Simulation summary

crystal  theory  elastic stiffness coefficient c$_{33}$ [GPa]  elastic stiffness coefficient c$_{44}$ [GPa]  elastic stiffness coefficient c$_{66}$ [GPa]
B3 beryllium telluride  PBE+D3  103  53.5  53.5